DFT results

| crystal | system | functional | remark | binding energy offset of the zinc 2p3/2 photoemission peak from the substrate's own peak [eV] | initial-state contribution to the Zn 2p3/2 core-level shift relative to the substrate peak [eV] |
|---|---|---|---|---|---|
| hydroxylated (0001) surface of wurtzite ZnO with 5.6 bridging OH groups per nm² | surface Zn atom (bonded to 3 O; 1.5 Å below the adsorbate-free surface's top heavy atom) beside intact adsorbed Si2H6, coverage 0.92 per nm² | r²SCAN ΔSCF on r²SCAN+rVV10 geometries | its lab check passed, but had no case like this; the slab has an unscreened polarization field; the slab's own field lowers the top's lines by roughly 0.2 eV against the substrate's; at best metastable, as a reacted form is lower; a bond of the surface opens | 0.49 | 0.61 |